Task: estimate the PBEsol on r2SCAN+rVV10 geometries result for a shorted capacitor of polar (Pca21) Hf0.5Zr0.5O2 (001) between Ti-ended TiN(111) electrodes (8 cation planes thick, ordered alloy, rock-salt TiN strained to fit the film, abrupt single-domain model, polarization counted from cubic fluorite, with Nb in place of the metal of the electrode's first plane at its top interface) (remark: not checked against measurements).
Answer: ferroelectric modulation of the two-interface mean electron barrier (P↑ minus P↓) 0.63 eV and excess energy of the P↑ state over the P↓ state -0.33 J/m²

Task: estimate the r2SCAN+rVV10 result for a ferroelectric o-phase (Pca21) ZrO2 (001) layer between two grounded Ti-terminated TiN (111) contacts (8 cation planes thick, rock-salt TiN strained to fit the film, abrupt single-domain model, polarization counted from cubic fluorite, with 1 O removed for each outermost cation at its top interface) (remark: not checked against measurements; a band edge is near the Fermi level in r2SCAN+rVV10, so carriers may spill into the film; electrons in the film probably pin an interface's barrier).
Answer: ferroelectric modulation of the two-interface mean electron barrier (P↑ minus P↓) -0.20 eV

Q: What does r2SCAN+rVV10 give for a short-circuited Cr(001)/PbTiO3(001)/Cr(001) capacitor with a tetragonal P4mm film (16 cation planes thick, ending in TiO2 below and PbO above, bcc Cr strained to fit the film, abrupt single-domain model) (remark: not checked against measurements; carriers spilled into the film in r2SCAN+rVV10, so barriers and fields reflect a pinned band edge, not the interface; sensitive to the k-mesh)?
A: The ferroelectric modulation of the two-interface mean electron barrier (P↑ minus P↓) is 0.25 eV.

Task: estimate the PBEsol on r2SCAN+rVV10 geometries result for a shorted capacitor of polar (Pca21) ZrO2 (001) between Mo(110) electrodes (8 cation planes thick, bcc Mo strained to fit the film, abrupt single-domain model, polarization counted from cubic fluorite, with 1/2 O added for each outermost cation at its top interface) (remark: not checked against measurements).
Answer: ferroelectric modulation of the two-interface mean electron barrier (P↑ minus P↓) 0.03 eV and excess energy of the P↑ state over the P↓ state -0.13 J/m²